Computed values

solid Mo(C5H15N2Si)(NtBu)2Br (C5H15N2Si has SMILES CN(C)[N-][Si](C)(C)C), molecular crystal, space group P21/c, 4 formula units per primitive cell, hypothetical packing copied from the W analogue, an ordered model of a disordered crystal / r2SCAN+rVV10//rev-vdW-DF2 (remark: the same calculation in rev-vdW-DF2 missed its lab check on differences between like compounds) / sublimation energy excluding zero-point and thermal contributions 117.0 kJ mol⁻¹ / molar enthalpy of sublimation at T = 298 K, taken as the electronic sublimation energy minus 2RT 112.1 kJ mol⁻¹
a-InGaZnO4 obtained at a quenching rate of 270 K ps⁻¹, Zn atom (bonded to 4 O at 1.91 to 2.16 Å), defect-free, quenched sample 5 / HSE06 on r2SCAN geometries (remark: such values missed their lab check; a learned potential made the glass) / ⁶⁷Zn quadrupole coupling constant (C_Q) 18.9 MHz
gaseous Cu2C4H6O4 in the saturated vapor over solid Cu(OAc), chain structure, space group P21/m, 4 formula units per primitive cell / rev-vdW-DF2 (remark: this method missed its lab check on differences between like compounds; melting and decomposition are ignored; this method overstates metal-organics' vapor pressures, on average over tenfold; a free molecule has an imaginary mode; this functional's sublimation energies depend on the pseudopotentials) / mole fraction x at the 1 Torr vapor-pressure temperature 1
Al3Sc, B step (close-packed, with a triangular microfacet) on the (111) surface, L12 structure, unreconstructed, one layer high, from the vicinal (332) surface with terraces 13.3 Å wide, second lowest-energy edge termination in PBEsol at midway chemical potentials, whose least coordinated atom is Sc with 7 neighbours, with 0.33 more Sc atoms per period than the crystal and its terraces would have / r2SCAN+rVV10 on rescaled PBEsol geometries (remark: this method missed its lab check) / formation energy per step period at the center of the chemical potential range bounded by the pure elements 599 meV / formation energy per unit length of step edge (chemical potentials centered between the pure-element bounds) 103.8 meV/Å / step formation energy per period in the Al-rich limit (μ_Al of pure Al) 925 meV / step formation energy per period in the Sc-rich limit (μ_Sc of pure Sc) 274 meV
amorphous HfO2 surface bearing 6.7 OH groups per nm², H2O adsorbed on a full inhibitor layer of acetylacetone (enol) (bound by Hacac + OH* → C5H7O2* + H2O; 3.3 per nm²), 1.19 nm² cell, gas at 10 Pa / transition-state theory on r2SCAN+rVV10 (remark: this method missed its lab check on layers' densities and losses; one patch of a glass that a learned potential made) / log10 θeq of the intact molecule at 250 °C, neglecting reactions -3.5
Ti_Ru in a-Ru80P20, mean over sites / DFT (r2SCAN) (remark: this method missed its lab check; a learned potential made the glass; sites were chosen for an easy hop of the host's atom) / vacancy-hop activation energy relative to Ru self-diffusion (migration barrier difference minus binding energy) -0.79 eV
gas-phase oxidative addition MoCp2 + NH3 → MoH(NH2)Cp2 / r2SCAN-D4//ωB97X-D3(BJ) (remark: the same calculation in ωB97M-V missed its lab check on activation energies) / Δ‡H at 298 K (triplet PES, referenced to separated reactants) 126.3 kJ mol⁻¹
bare W(110), MoCl5 adsorbed on a full inhibitor layer of isopropanol (bound by iPrOH → C3H7O* + ½ H2; 4.0 per nm²), less one molecule per cell,, 1.48 nm² cell / rev-vdW-DF2//r2SCAN+rVV10 (remark: not checked against measurements; its electronic state is in doubt) / non-dissociative adsorption energy (negative if bound) -4.62 eV
fluorine-on-oxygen substitutional defect in amorphous indium-gallium-zinc oxide (In:Ga:Zn molar ratio of 1:2:1), at an O site originally bonded to Zn at 1.87 Å, Zn at 1.91 Å, In at 1.99 Å / HISS (remark: a learned potential made the glass; not checked against measurements; one site in one model; the ion has left its site, so it's more like an interstitial near a neutral vacancy; includes a lasting rearrangement of the glass) / E_CBM - E(+/−) 0.09 eV
polar orthorhombic (Pca21) HfO2 with Y on 6.25% of the cation sites and compensating vacancies on 1.56% of the O sites, (111) film at +1% biaxial strain, one quasi-random Hf30Y2O63 cell / DFT (r2SCAN) (remark: not checked against measurements) / a-axis lattice constant 5.280 angstrom / unit-cell edge b 5.068 angstrom / lattice constant c 5.109 angstrom
abstraction AlCl3(g) + SiCl3(g) → AlCl2(g) + SiCl4(g) / transition-state theory with Eckart tunneling on ωB97M-V//ωB97X-D3(BJ) / base-10 logarithm of the high-pressure-limit probability of reaction per collision at 100 °C -11.1 / base-10 logarithm of the high-pressure-limit probability of reaction per collision at 200 °C -10.0 / base-10 logarithm of the high-pressure-limit probability of reaction per collision at 300 °C -9.2 / base-10 logarithm of the high-pressure-limit probability of reaction per collision at 400 °C -8.7
SnO2 (P42/mnm) heavily doped with F to 1.7×10²¹ cm⁻³ (3.12% substitution of O), periodic array of neutral dopants, at the undoped r2SCAN lattice / DFT (r2SCAN) (remark: the same calculation in HSE06 missed its lab check) / spin-orbit-induced relative change in m*_opt of the undoped host at equivalent rigid-band electron doping 0.0 %
TiB2 (P6/mmm), H trapped at a vacancy of B, H next to 1 B / DFT (r2SCAN) (remark: not checked against measurements) / binding energy Eb between the vacancy and the H interstitial (zero-point vibrations omitted, positive if binding is favourable) 1.74 eV / vacancy trapping energy of interstitial hydrogen with zero-point correction (positive when trapping is favorable) 1.79 eV
reaction Ru(PhEt)(chd)* → Ru(cyclo[CH2CHCHCHCHCH])(PhEt)* + H* on Ru(0001) precovered with 10.1 H per nm², 1.59 nm² cell, PhEt: ethylbenzene, chd: 1,3-cyclohexadiene / RPBE//rev-vdW-DF2 (remark: the search may have missed a lower arrangement of the layer) / ΔΔE_TS (covered − clean, each vs. gas phase) 0.58 eV
the reaction CH3C(O)CHC(CH2)O* → CH2C(O)CHC(CH2)O* + H* on Rh(111) / rev-vdW-DF2 (remark: not checked against measurements) / ΔE_rxn (species adsorbed separately) -0.40 eV
clean Si(001)-(2×1) with a subsurface As atom under the reaction site, reaction SiH3CH3(g) → SiH2CH3* + H* (dissociative adsorption) at the two atoms of one dimer (bare Si and bare Si), 2.36 nm² cell / r2SCAN+rVV10 (remark: this method missed its lab check on barriers) / apparent barrier referenced to separated reactants -0.18 eV / activation energy for the back reaction 2.01 eV
α-cristobalite SiO2(101) with 4.9 single silanols per nm², Hf atom (in Br3Hf; bonded to 3 Br, and to 2 O of the surface) of the adsorbed product of the step O-H* + HfBr4 → O-HfBr3* + HBr, coverage 0.61 per nm² / r2SCAN ΔSCF on r2SCAN+rVV10 geometries (remark: not checked against measurements; the product may have lower forms; less sure for a transition metal in a compound) / Hf 4f7/2 core-level shift with respect to Hf bound to 4 Br atoms in gaseous HfBr4 -0.78 eV / initial-state contribution to the Hf 4f7/2 core-level shift relative to Hf bonded to 4 Br in gas-phase HfBr4 -0.34 eV / final-state component ΔE_final of the Hf 4f7/2 shift from Hf bonded to 4 Br in HfBr4 gas -0.44 eV
ruthenium monoaluminide (No. 221), freestanding 2.32-nm-thick (110)-oriented thin film, 11 atomic layers, 300 K, current along [1-10] / RPBE on rescaled r2SCAN geometries (remark: not checked against measurements; functionals differ widely on its moments) / ballistic conductance divided by width (Gb/W) 27.3 G₀/nm / ballistic Landauer conductance per cross-sectional area G/A 0.902 ×10¹⁵ S/m² / ratio of ballistic conductance per cross-sectional area to that of the bulk 0.679 / σ/σ_bulk in the constant relaxation time approximation with τ = τ_bulk 0.558
the reaction CH2CHO* → CHCHO* + H* on Cu(111) / harmonic transition-state theory on rev-vdW-DF2 (remark: this method missed its lab check on barriers) / log10 of the forward rate constant in s⁻¹ at 200 °C 2.5 / log10 of the forward rate constant in s⁻¹ at 300 °C 4.3 / log10 of the forward rate constant in s⁻¹ at 400 °C 5.6 / common logarithm of the rate constant of the back reaction in s⁻¹ per site, at 300 °C and unit coverages 6.9
Pd5TlP (P4/mmm), r2SCAN structure / r2SCAN with spin–orbit coupling + Boltzmann transport with a constant relaxation time (remark: the same calculation in r2SCAN missed its lab check on Hall coefficients for a constant mean free path; the mean Hall coefficient's sign depends on the scattering that is assumed) / normal Hall coefficient at 295 K (low field along a, negative for n-type conduction) 1.35 ×10⁻¹⁰ m³/C / 295 K low-field ordinary Hall coefficient (B along c, electrons negative, holes positive) 3.19 ×10⁻¹⁰ m³/C / directionally averaged low-field Hall coefficient R0 at T = 295 K 1.96 ×10⁻¹⁰ m³/C
amorphous phase of In-Ga-Zn-O with 2:1:2 cation stoichiometry, O atom (bonded to 1 In, 1 Ga and 2 Zn; 3.05 Å from the defect) at interstitial H (charge +1; as a hydroxyl; nearest metals Zn at 2.5 Å, Zn at 2.5 Å, Zn at 2.5 Å, In at 2.6 Å and In at 2.7 Å) / HSE06 on r2SCAN geometries (remark: such values missed their lab check; a learned potential made the glass; the structure isn't a minimum in HSE06) / C_Q(¹⁷O) -1.88 MHz
B-doped silica glass with B/Si = 4/15 (simulated as Si30B8O72), reaction Si-O + H2O → Si-OH + H-O of one molecule with one Si-O bond, at one 1.63 Å bond picked as typical, with the attacked Si bonded to 4 O, and the leaving O to 2 Si at an angle of 124° to the bond / PBE0-D3(BJ) on r2SCAN+rVV10 geometries (remark: the glass is a bond-switching model) / calculated gamma-point energy gap of the simulation cell before exposure to the molecule 8.25 eV / calculated zone-center band gap of the supercell with the intact molecule next to the reaction site 8.15 eV / calculated Eg(Γ) of the product cell 8.05 eV
anatase titanium(IV) oxide (No. 141), (Va_{O} + Al_{Ti}) complex, charge +2, spin 1/2, about C1 symmetry, nucleus: Ti with 6 O at 1.86 to 2.05 Å, 2.05 Å from the atom with the most spin / hybrid DFT (HSE06) (remark: the defect's images may have set the spin's place) / isotropic hyperfine parameter a for ⁴⁷Ti 3.49 MHz / anisotropic HFCC b(⁴⁷Ti) in A∥ = A_iso + 2b -0.22 MHz / quadrupole coupling constant eQV_zz/h for titanium-47 18.4 MHz / quadrupolar asymmetry parameter ηQ 0.53 / Voronoi atomic spin population ρ -0.026 electrons / Ns↑ − Ns↓ in the atom's PAW sphere -0.001 electrons
amorphous phase of In-Ga-Zn-O with 1:1:2 cation stoichiometry, In atom (bonded to 6 O; 3.97 Å from the defect) at an O vacancy holding one H (charge +1; as H on metal; the missing O was bonded to 3 In and 1 Zn; nearest metals Zn at 1.9 Å, In at 2.2 Å, In at 2.3 Å, In at 2.7 Å and Zn at 3.6 Å) / DFT (r2SCAN) (remark: not checked against measurements; a learned potential made the glass; includes a lasting rearrangement of the glass; without the cell's charged background, about 0.2 eV higher per unit of positive charge; with the core hole its sign may differ) / initial-state ΔBE(In 1s) vs. the In mean in the defect-free film -0.22 eV / initial-state chemical shift of the In 1s XPS binding energy from the same atom's defect-free value -0.05 eV
amorphous In-Ga oxide (In:Ga = 2:1), nearest metal to an H on metal at interstitial H (charge -1) / HSE06 ΔSCF on r2SCAN geometries (remark: not checked against measurements; a learned potential made the glass; without the cell's charged background, about 0.2 eV higher per unit of positive charge; some sites include a lasting rearrangement of the glass; most sites probably have a lower form) / avg. ΔBE(In 3d) (6 In sites, vs. mean In BE of the defect-free film) -0.12 eV / minimum In 3d core-level shift (CLS) across 6 In sites, referenced to the mean In binding energy in the defect-free film -0.72 eV / In 3d BE shift vs. the defect-free film's In mean (highest of 6 sites occupied by In) 0.51 eV
near-interface trivalent silicon (two N back bonds, one O back bond), Si4O5N2 on Si(001), 4.1 Å into the amorphous Si4O5N2 from interface 1, total charge 0, reaction: Si-Cl + H2O → Si-OH + HCl / r2SCAN + harmonic transition-state theory (remark: one path at one site in one model; an end point may not be fully relaxed; the path dips below its start; only H's modes are counted, with one too many at the saddle; no tunnelling; not checked against measurements) / H/D KIE for the forward step at 125 °C 1.5 / H/D KIE for the forward step at 400 °C 1.3
one extra In atom in porous carbon-doped silicon oxide (SiCOH) with two methyl groups for each three Si, charge +2, Fermi level at mid-gap, mean over cells' lowest sites / r2SCAN+rVV10 on r2SCAN geometries (remark: not checked against measurements; the glass is a bond-switching model) / incorporation energy with respect to bulk In 4.54 eV / solution energy referenced to the isolated In atom 1.90 eV
cubic gallium monoarsenide, Ti_{Ga} center, in its lowest form at each charge / hybrid DFT (HSE06) / relaxation volume for q = +1, EF at the VBM 5.3 Å3 / ΔV_rel (q = +1, EF = EC) 24.1 Å3 / ∂E^f/∂ε_biax, (001) plane, tensile ε > 0, q = +1, EF = VBM -27 meV/% / dE^f/dε under [110] uniaxial tension, charge state +1, EF = EV -13 meV/%
Si(100) (2×1) reconstructed surface with every dimer atom capped by one H, reaction Si-H* + HfCpCl3 → Si-HfCl3* + CpH (HfCpCl3 = trichloro(cyclopentadienyl)hafnium), 1.18 nm² cell / r2SCAN+rVV10 (remark: the saddle may be that of another motion) / H–C separation at the saddle point for the bond that forms 1.18 angstrom / Hf–Si separation at the saddle point for the bond that forms 2.89 angstrom / dTS(Si–H) of the bond cleaved in the reaction 2.60 angstrom / lower limit on the imaginary-mode wavenumber at the TS 22 cm⁻¹
amorphous Al2O3 with 7.2 OH per nm², reaction MoCl5 → MoCl4* + Cl* at a full inhibitor layer of pivalic acid (bound by tBuCOOH + OH* → C5H9O2* + H2O; 3.6 per nm²), less one molecule per cell,, 1.11 nm² cell / optB88-vdW//r2SCAN+rVV10 (remark: not checked against measurements; a surface atom is drawn up, over an unknown barrier; in the adsorbed product the ligand only bridges to the surface; one patch of a glass that a learned potential made; other bonds change too; the slab has a lower form) / reaction energy before product desorption, relative to the separated reactants -2.17 eV
HfZrO4 (Pc), Cu on Hf's site, net spin 4 μB at charge +1 and 3 μB at charge 0 / DD-r2SCAN (remark: one charge is never the lowest (negative U); the same atoms are lower as another defect; the spin is unsure; such values missed their lab check) / Franck–Condon relaxation energy in charge state +1 after a vertical transition from charge state 0 1.02 eV / dimensionless Huang–Rhys coupling constant S for the defect relaxing in charge state +1 from its charge 0 geometry 30 / ħΩ (charge +1, +1/0 configuration coordinate) 28 meV / Franck–Condon relaxation energy in charge state 0 after a vertical transition from charge state +1 1.02 eV / dimensionless Huang–Rhys coupling constant S for the defect relaxing in charge state 0 from its charge +1 geometry 29 / ħΩ (charge 0, +1/0 configuration coordinate) 29 meV
ZnMe2 adsorbed on bare monoclinic ZrO2(-111), coverage 0.75 per nm², intact / HSE06-D3//r2SCAN+rVV10 (remark: not checked against measurements) / adsorption energy, defined as E(adsorbate/surface) − E(surface) − E(free adsorbate) -1.30 eV